According to r²SCAN, cubic perovskite BaNbO$_3$ (face: (1 0 0), rich: Ba) has a surface formation energy of the most stable termination of the (100) facet at the upper limit of the barium chemical potential of 0.48 J/m2.